Calculated properties

CCSD(T)//ωB97X-D3(BJ) predicts that the gas-phase dissociative electron attachment e⁻ + Re(O)Me → ReO + CH3⁻ (remark: not checked against measurements; some of this molecule's thresholds have a large triples correction; a ground state's spin is unsure; lacks the spin-orbit correction) has a thermochemical threshold energy at 0 K of 3.01 eV.
r2SCAN-D4//ωB97X-D3(BJ) predicts that the gas-phase dissociative electron attachment e⁻ + ScO(OH) → Sc(OH) + O⁻ (remark: not checked against measurements) has a thermochemical threshold energy at 0 K of 5.47 eV.
PBE0-D3(BJ)//ωB97X-D3(BJ) gives the gas-phase dissociative ionization e⁻ + MoO2Cl2(SMe2) → MoO2Cl2 + Me2S⁺ + 2 e⁻ (remark: not checked against measurements) a thermochemical threshold energy at 0 K of 9.06 eV.
PBE0-D3(BJ)//ωB97X-D3(BJ) gives the gas-phase ion-pair dissociation e⁻ + SbHCl → SbCl⁺ + H⁻ + e⁻ (remark: not checked against measurements) a thermochemical threshold energy at 0 K of 10.29 eV.